Simulation summary

Calculations on the reaction Al(tfac)2* + F* + Htfac(g) → Al(tfac)3* + HF(g) (tfac = trifluoroacetylacetonate) at a top Al atom (originally bonded to 5 F) on α-AlF3(01-12) at the pentacoordinated surface site (1.92 nm² supercell) with ωB97M-V//r²SCAN+rVV10 (remark: not checked against measurements; a state may be metastable; crowded by its periodic images) yield a reaction energy ΔE for taking up the ligand of 1.20 eV.

With CCSD(T)//ωB97X-D3(BJ), we obtain for the gas-phase dissociative ionization e⁻ + AlMe(dmae) → AlMe + dmae⁺ (rearranged) + 2 e⁻ (dmae: 2-dimethylaminoethoxo) (remark: not checked against measurements) a thermochemical threshold E_th(0 K) of 8.76 eV.

Calculations on a Zn atom (bonded to 4 O; 3.72 Å from the defect) at an O vacancy (charge 0; the missing O was bonded to 2 In and 2 Zn; nearest metals In at 1.2 Å, Zn at 2.0 Å, In at 2.5 Å, Zn at 2.7 Å and Zn at 3.6 Å) in amorphous In-Zn-O with In:Zn = 1:5 with HSE06 on r²SCAN geometries (remark: such values missed their lab check; a learned potential made the glass) yield a C_Q (e²qQ/h) of ⁶⁷Zn of 8.9 MHz.

Calculations on the reaction CoH2* → CoH2(g) at the added Co atom (originally bonded to 4 Cl) on CoCl2(10-14) with a single extra CoCl2 formula unit (1.49 nm² supercell) with r²SCAN+rVV10 (remark: not checked against measurements; a state may be metastable; another spin state is close in energy) yield an E_des of the etch product of 2.16 eV.

Calculations on gaseous Bi(OMe) (name: methoxobismuth) with G0W0@ωB97X-D3(BJ)//ωB97X-D3(BJ) (remark: not checked against measurements) yield a negative of the energy of occupied level 1 relative to vacuum, counted from the highest, degenerate levels grouped of 7.9 eV, a negative of the energy of occupied level 2 relative to vacuum, counted from the highest, degenerate levels grouped of 8.3 eV, a negative of the energy of occupied level 3 relative to vacuum, counted from the highest, degenerate levels grouped of 10.0 eV, a negative of the energy of occupied level 4 relative to vacuum, counted from the highest, degenerate levels grouped of 10.3 eV, a negative of the energy of occupied level 5 relative to vacuum, counted from the highest, degenerate levels grouped of 10.6 eV and a negative of the energy of occupied level 6 relative to vacuum, counted from the highest, degenerate levels grouped of 13.8 eV.

Calculations on ZnEt2 adsorbed on fluorinated wurtzite ZnO(0001), with 5.6 bridging F per nm² (intact molecule, surface coverage 0.92 nm^-2) with r²SCAN+rVV10 (remark: the slab has an unscreened polarization field; a bond of the surface opens) yield a q_ads (Bader, net) of 0.25 e and an E_vac(after adsorption) − E_vac(before adsorption) of -0.64 eV.

Calculations on F on O's site next to N on O's site in monoclinic ZrO2 (space group P21/c) (charge -1, spin 1/2, on the O site with 4 Zr at a mean 2.21 Å and the O site with 3 Zr at a mean 2.09 Å, about C1 symmetry, nucleus: Zr with 7 O at 2.06 to 2.30 Å, 5.7 Å from the atom with the most spin) with HSE (remark: hardly checked against measurements for such a metal; much of the isotropic part may be the PAW potential's error; the isotropic part is numerically unsure by about 3 MHz; the orbital term is left out, and may be large; the isotropic part lacks core polarization) yield an a_iso(⁹¹Zr) of -7.37 MHz.

Calculations on an S vacancy with added F near the interface of amorphous HfO2 on monolayer WS2 (1.5 Å into the monolayer WS2 from interface 1) with HSE06+D3(BJ) (remark: one site in one model; its depth differs with its charge) yield a spin-only total magnetic moment of the supercell, charge state -2 of 1 μ_B, a nearest-neighbour distance of the F atom (F–Hf), q = -2 of 1.944 Å, an IAO-based partial atomic charge on F at total charge -2 of -0.54 e and a peak single-atom spin from Hirshfeld population analysis, on W, in the -2 charge state of 0.46 μ_B.

Calculations on substitutional O on the As site complexed with a missing As atom (O(As)–v(As)) in zinc blende GaAs (spin-polarized, total moment 1 μB at charge state +1 and 0 μB at charge state 0, not the lowest-energy structure but a metastable one at charge state +1) with r²SCAN (remark: one charge is never the lowest (negative U); such energies were too low in their lab check) yield a vertical emission energy for radiative electron capture at charge state +1 of 0.49 eV and a vertical optical transition energy for hole ionization at q = +1 of 0.47 eV.

With r²SCAN+rVV10, we obtain for wz-ZnO with Ce and compensating vacancies on 2.08% and 2.08% of the cation lattice sites, respectively (no applied stress, one SQS realization with cell contents Zn46CeO48) a theoretical density of 5.782 g/cm^3, an effective polar phonon wavenumber perpendicular to c of 341 1/cm and an effective polar phonon frequency along c of 366 1/cm.

With HSE06 on r²SCAN geometries, we obtain for an O atom (of a hydroxyl; neighbours Ga at 1.93 Å (which has 5 O), In at 2.21 Å (6 O), Ga at 2.34 Å (5 O); H at 0.983 Å; 0.98 Å from the defect) at interstitial H (charge +1; as a hydroxyl; nearest metals Ga at 2.4 Å, In at 2.6 Å, Ga at 2.8 Å, Ga at 2.9 Å and In at 3.0 Å) in amorphous In-Ga-O with In:Ga = 2:1 (remark: such values missed their lab check; a learned potential made the glass; the sign means little, as η is near 1) a ¹⁷O C_Q of 5.34 MHz and an asymmetry parameter η of the electric field gradient tensor of 0.97.

Calculations on Ta solute at the Σ7(321)[-111] STGB of fcc Cu (solute concentration at the boundary of 1 atom/0.96 nm²) with RPBE (remark: the same calculation in r2SCAN missed its lab check) yield a solute segregation energy to the lowest-energy site from a substitutional site in bulk Cu (negative if bound) of -0.59 eV.